Calculated properties

## C₃≡Si• centre near the nitrided SiO₂/4H-SiC interfaces on the polar faces, 0.7 Å into the 4H-SiC from interface 1, the Si face, (0001), of 4H-SiC against nitrided SiO2, total charge 0, reaction: Si-F + H2O → Si-OH + HF
HISS results
remark: one path at one site in one model; an end point may not be fully relaxed; the path dips below its start; not checked against measurements
forward barrier: 1.26 eV
reaction energy (final less initial state): -0.32 eV